Computed values

Crystal & Space group & Theory & Result \\
\hline
K3Pd3P2 (potassium palladium phosphide) & R-3m & r2SCAN & Im ε_inter at ħω = 3 eV 2.9; Im ε_inter at ħω = 5 eV 4.2 \\
RhIr5B4 & C2/m & r2SCAN & Im ε_inter at ħω = 0.5 eV 73; Im ε_inter at ħω = 0.75 eV 43; Im ε_inter at ħω = 1 eV 31; Im ε_inter at ħω = 1.25 eV 21; Im ε_inter at ħω = 1.5 eV 16; Im ε_inter at ħω = 2 eV 14 \\
YTa6Sn6 intermetallic & P6/mmm & r2SCAN & Im ε_inter at ħω = 3 eV 15; Im ε_inter at ħω = 5 eV 13 \\
Hf2TiNbC4 & P2/m & r2SCAN & Im ε_inter at ħω = 0.5 eV 9.5; Im ε_inter at ħω = 0.75 eV 7.1; Im ε_inter at ħω = 1 eV 6.7; Im ε_inter at ħω = 1.25 eV 6.7; Im ε_inter at ħω = 1.5 eV 6.8; Im ε_inter at ħω = 2 eV 11 \\
Sn6SbSe3S2 & C2/m & r²SCAN+rVV10 & Im ε_inter at ħω = 0.5 eV 33; Im ε_inter at ħω = 0.75 eV 20; Im ε_inter at ħω = 1 eV 19; Im ε_inter at ħω = 1.25 eV 21; Im ε_inter at ħω = 1.5 eV 28; Im ε_inter at ħω = 2 eV 37 \\
LiAmSe2 (lithium americium selenide) & R-3m & r2SCAN & Im ε_inter at ħω = 0.5 eV 9.9; Im ε_inter at ħω = 0.75 eV 6.4; Im ε_inter at ħω = 1 eV 1.8; Im ε_inter at ħω = 1.25 eV 0.72; Im ε_inter at ħω = 1.5 eV 0.31; Im ε_inter at ħω = 2 eV 3.4 \\
Nb3WMo intermetallic & C2/m & r2SCAN & Im ε_inter at ħω = 0.5 eV 71; Im ε_inter at ħω = 0.75 eV 45; Im ε_inter at ħω = 1 eV 32; Im ε_inter at ħω = 1.25 eV 26; Im ε_inter at ħω = 1.5 eV 25; Im ε_inter at ħω = 2 eV 24 \\
Ba8IrPt3 intermetallic & R-3m & r²SCAN+rVV10 & Im ε_inter at ħω = 3 eV 5.4; Im ε_inter at ħω = 5 eV 4.4 \\
Sc2ZrGa9 intermetallic & P4/mmm & r2SCAN & Im ε_inter at ħω = 3 eV 16; Im ε_inter at ħω = 5 eV 11 \\
CaLa2SbN & P4/mmm & r²SCAN+rVV10 & Im ε_inter at ħω = 3 eV 7.2; Im ε_inter at ħω = 5 eV 8.0 \\
Mg2Pd4InSn intermetallic & R-3m & r2SCAN & Im ε_inter at ħω = 0.5 eV 55; Im ε_inter at ħω = 0.75 eV 14; Im ε_inter at ħω = 1 eV 5.0; Im ε_inter at ħω = 1.25 eV 2.3; Im ε_inter at ħω = 1.5 eV 1.4; Im ε_inter at ħω = 2 eV 2.3 \\
TbPdTl intermetallic & P-62m & r2SCAN & Im ε_inter at ħω = 0.5 eV 38; Im ε_inter at ħω = 0.75 eV 31; Im ε_inter at ħω = 1 eV 34; Im ε_inter at ħω = 1.25 eV 23; Im ε_inter at ħω = 1.5 eV 24; Im ε_inter at ħω = 2 eV 20 \\
Mg5BiSb2 (magnesium bismuth antimonide) & Immm & r²SCAN+rVV10 & Im ε_inter at ħω = 0.5 eV 21; Im ε_inter at ħω = 0.75 eV 13; Im ε_inter at ħω = 1 eV 13; Im ε_inter at ħω = 1.25 eV 14; Im ε_inter at ħω = 1.5 eV 17; Im ε_inter at ħω = 2 eV 15 \\
NaDyPd6O8 & Pm-3 & r2SCAN & Im ε_inter at ħω = 0.5 eV 15; Im ε_inter at ħω = 0.75 eV 7.1; Im ε_inter at ħω = 1 eV 6.9; Im ε_inter at ħω = 1.25 eV 14; Im ε_inter at ħω = 1.5 eV 11; Im ε_inter at ħω = 2 eV 11 \\
Ti3Mo2Pt intermetallic & P4/mmm & r2SCAN & Im ε_inter at ħω = 0.5 eV 117; Im ε_inter at ħω = 0.75 eV 68; Im ε_inter at ħω = 1 eV 53; Im ε_inter at ħω = 1.25 eV 41; Im ε_inter at ħω = 1.5 eV 33; Im ε_inter at ħω = 2 eV 22 \\
La2Ag3Au4 intermetallic & Fmmm & r2SCAN & Im ε_inter at ħω = 3 eV 8.4; Im ε_inter at ħω = 5 eV 6.7 \\